monoclinic ScBiS2I2 (space group #11); r²SCAN+D4; calculated density: 4.78 g/cm³; decomposition energy (negative if stable): 66 meV atom⁻¹